* AgAu3 in Pm-3m, on the lattice of CuAu3: PET-OMat-S (machine-learned potential) incompressibility 192 GPa
* ordered ZnGe<sub>0.5</sub>Sn<sub>0.5</sub>O<sub>3</sub> in R3, No. 146: PBE0 computed electronic band gap 4.38 eV